C28H12F4N4O2S2 (P-1) / r²SCAN+rVV10 / quadrupole coupling size (S) 31.4 MHz / highest NQR line (S) 17.9 MHz
orthorhombic CsAgCu2I4 (I222) / r²SCAN+rVV10 / quadrupole coupling size (I) 391 MHz / highest NQR line (I) 104 MHz